Simulation summary

the reaction CH3N(CH)CH3* → CH3N(C)CH3* + H* on W(110) by rev-vdW-DF2 => C-H distance in the transition state (breaking bond) 1.65 Å, magnitude of the transition state's imaginary frequency (rigid slab) 812 cm-1, net Bader charge on the adsorbate in the transition state -0.90 e, zero-point correction to the forward barrier -0.11 eV
TaSiAs (P4/nmm), r2SCAN structure by r2SCAN meta-GGA => mean Fermi velocity 4.82 ×10⁵ m/s
amorphous In-Zn oxide (In:Zn = 1:3), O atom (bonded to 1 In and 3 Zn at 1.94 to 2.09 Å), defect-free, quenched sample 4 by r2SCAN meta-GGA (remark: such values missed their lab check; a learned potential made the glass; the sign means little, as η is near 1) => quadrupole coupling C_Q of ¹⁷O 1.71 MHz, field-gradient asymmetry η 1
amorphous HfO2 with 6.7 OH per nm², tetrakis(dimethylamido)titanium adsorbed, 1.19 nm² cell by r²SCAN+rVV10 (remark: not checked against measurements; includes a rearrangement of the surface; one patch of a glass that a learned potential made) => molecular adsorption energy (negative if bound) -1.72 eV
In-doped wurtzite Al0.75Sc0.25N with In on 4.17% of cation sites, stress-free, one quasi-random Al34Sc12In2N48 cell by GGA-PBEsol (remark: the same calculation in r2SCAN+rVV10 missed its lab check) => optical permittivity perpendicular to c 5.30, optical permittivity along c 5.58
SiI3OCH(CH2N(CH3)2)(CH3)* → SiI2OCH(CH2N(CH3)2)(CH3)* + I* on the Si-terminated NiSi2(111) surface by harmonic transition-state theory on r²SCAN+rVV10//rev-vdW-DF2 (remark: the same calculation in rev-vdW-DF2 missed its lab check on barriers) => log10 of the forward rate constant in s⁻¹ (200 °C) 9.0, log10 of the forward rate constant in s⁻¹ (300 °C) 9.7, log10 of the forward rate constant in s⁻¹ (400 °C) 10.3, log10 of the backward rate constant in s⁻¹ (300 °C, per site at unit coverages) -1.8, log10 of the reaction probability per collision from the gas (300 °C) 0.0
reaction H2* + F* → HF* + H* on Mo/N-terminated β-Mo2N(001) by optB88-vdW//rev-vdW-DF2 (remark: not checked against measurements) => reaction energy (each species adsorbed separately) 1.19 eV
NiPr2⁻ loss from InCl2(NiPr2)⁻ to form InCl2 in the gas phase by ωB97M-V//ωB97X-D3(BJ) (remark: not checked against measurements) => dissociation energy at 0 K 3.46 eV
SiO2/4H-SiC(11-20) interface, added F atom (bonded to 1 Si at 1.59 Å; 0.5 Å into the amorphous SiO2 from the interface) at a Si dangling bond (backed by three C) with added F (charge 0; 0.2 Å into the 4H-SiC from the interface) in a stack by HSE06 hybrid DFT (remark: one small model of the interface) => intrinsic-atomic-orbital (IAO) charge of F (ground state) -0.52 e
first transition state in the aqueous cleavage of the W-O bond of WO2(OH)-OWO2OH (a cluster model of WO3) by HF2⁻ with NH4⁺, 3 further explicit waters, etchant at 1 mol/L, its parts already together, a path on which the metal first binds the new group; at this point: W-F forms by ωB97M-V/SMD//B3LYP-D4 => W-O Wiberg bond order (bond to the leaving group) 0.73, intrinsic atomic orbital charge on the central W 2.12 e, intrinsic atomic orbital charge on the leaving O -0.83 e, W-F Wiberg bond order (forming bond) 0.03
IrH(PF3)4(a) → IrH(PF3)3(a) + PF3(a), IrAl(110), Al/Ir termination by r²SCAN+rVV10//rev-vdW-DF2 (remark: the same calculation in rev-vdW-DF2 missed its lab check; a lower path, on which other bonds change too, may exist) => activation barrier from the adsorbed reactant 0.72 eV, energy of the transition state relative to the gas-phase reactant 0.00 eV
TiN (Fm-3m) by r2SCAN meta-GGA => Bader charge of Ti (on the site beside 6 N) 1.83 e, Bader charge of N (on the site beside 6 Ti) -1.83 e
monoclinic (P21/c) ZrO2 with Gd on 6.25% of the cation sites and Ta on 6.25% of the cation sites, stress-free, one quasi-random Zr28Gd2Ta2O64 cell by GGA-PBEsol => mean static permittivity (at fixed strain) 21.2, lowest principal static permittivity (at fixed strain) 17.1, middle principal static permittivity (at fixed strain) 22.2, highest principal static permittivity (at fixed strain) 24.2
O vacancy with added NH near the interface of amorphous Al2O3 on bixbyite In2O3(001), 0.0 Å into the bixbyite In2O3 from interface 1 by r2SCAN meta-GGA (remark: one site in one model; one charge is only metastable; the glass itself may hold the carrier; the same calculation in HSE06 missed its lab check) => transition level above valence band of bixbyite In2O3 (+1/0) -0.04 eV
reaction Ru(dmbd)* → Ru* + dmbd* on Al-terminated RuAl(100), dmbd: 2,3-dimethylbutadiene by r²SCAN+rVV10//rev-vdW-DF2 (remark: this method puts whole depositions too far uphill) => reaction energy (each species adsorbed separately) 1.06 eV
the gas-phase dissociative electron attachment e⁻ + TeHEt → TeEt + H⁻ by PBE0-D3(BJ)//ωB97X-D3(BJ) (remark: not checked against measurements) => thermochemical threshold energy at 0 K 2.06 eV
gas-phase dissociation Re(OMe)⁺ → Re + OCH3⁺ (rearranged) by ωB97M-V//ωB97X-D3(BJ) (remark: not checked against measurements) => dissociation energy at 0 K 2.48 eV
isolated system of one neutral cobalt atom and one neutral molybdenum atom, lowest electronic state found, relative to the separate atoms by scalar-relativistic CCSD(T) (remark: not checked against measurements) => interaction energy (1.3 Å apart) 19.52 eV, interaction energy (1.4 Å apart) 10.66 eV, interaction energy (1.5 Å apart) 5.652 eV, interaction energy (1.6 Å apart) 2.695 eV
Co(CH2CHCH)(CO)3 on Co/Si-terminated CoSi(100) with 14.1 preadsorbed Si atoms per nm², 1.56 nm² cell by RPBE//rev-vdW-DF2 (remark: the same calculation in rev-vdW-DF2 missed its lab check on clean surfaces; the surface itself rearranges; an adsorbed state may be short-lived) => formation energy (against Co(s), CH4(g), H2O(g) and H2(g)) 10.53 eV, change in adsorption energy from the clean surface (positive if weaker) 1.15 eV
AlN(10-10), with one F on each top Al and one H on each top N, after adsorbing 6.5 HF per nm², 0.93 nm² cell by r²SCAN+rVV10 (remark: a rebuilt layer, which a real surface needn't reach) => mean Bader charge (added H bonded to 1 N) 0.42 e, mean H-N bond length (added H bonded to 1 N) 1.021 Å
aqueous cleavage of the Ge-Si bond of Ge(OSiH3)3-SiH3 (a cluster model of SiGe under its native oxide) by HF, 3 further explicit waters, etchant at 1 mol/L, an alternative to the lowest path found, associative path by ωB97M-V/SMD//B3LYP-D4 (remark: this method missed its lab check; ωB97M-V's barriers for Ge and SiGe are far above those from measured etch rates) => Gibbs energy barrier at 25 °C (largest rise from the reactants or any minimum reached first) 200.9 kJ/mol
dissociation of Al(Me-amd)Cl2* to Al(Me-amd)Cl* and Cl* on Al/Sc-terminated Al3Sc(111), Me-amd: N,N'-dimethylacetamidinate by RPBE//rev-vdW-DF2 (remark: this method puts whole depositions too far uphill; a pose with a barely broken bond is lower) => reaction energy (each species adsorbed separately) -0.50 eV
MoCl5* → MoCl4* + Cl* on Mo(110) precovered with 3.6 CH3/nm², 1.12 nm² cell by harmonic transition-state theory on optB88-vdW//rev-vdW-DF2 (remark: the same calculation in rev-vdW-DF2 missed its lab check on clean surfaces' barriers; the saddle has no imaginary mode on a rigid slab; the layer rearranges into a higher form than its reference, and a lower one may exist; may be too fast, as any rise to the separated fragments isn't counted) => log10 of the reaction probability per collision from the gas (300 °C, if the layer doesn't block it) 0.0
a shorted capacitor of polar (Pca21) Hf0.5Zr0.5O2 (001) between Ti-ended TiN(111) electrodes, 8 cation planes thick, ordered alloy, rock-salt TiN strained to fit the film, abrupt single-domain model, polarization counted from cubic fluorite, with 1 O added for each outermost cation at its top interface, polarized toward the top interface by r²SCAN+rVV10 (remark: not checked against measurements; a band edge is near the Fermi level in r2SCAN+rVV10, so carriers may spill into the film) => out-of-plane zero-field polarization of the structure in the film's middle (counted from cubic fluorite) 48.8 μC/cm², electric displacement field in the film's middle 47.2 μC/cm²